First-principles data

With r2SCAN+rVV10, we obtain for a free-standing (011) film of 8 cation layers cut from non-polar orthorhombic (Pbcn) Hf0.5Zr0.5O2 (indexed on a 4.9 × 5.7 × 5.2 Å cell, Hf and Zr in alternate planes, with 2 H2O taken up on each face per 38 Å² cell) (remark: not checked against measurements; it may have no barrier to the lower form; sensitive to the arrangement of H; only metastable) an effective coordination number in cation layer 7 (counted from the face with the higher vacuum level) of 5.8 and an effective coordination number in cation layer 8 (counted from the face with the higher vacuum level) of 5.1.